Q: What does rSCAN give for tetragonal Ta3Cr (P4/mmm) (at the lattice parameters of Ta3W) (remark: doubtful: the cells may be in different spin or electronic states, so their differences needn't come from the stated change)?
A: The magnetic moment per atom is 0.40 Bohr magnetons per atom.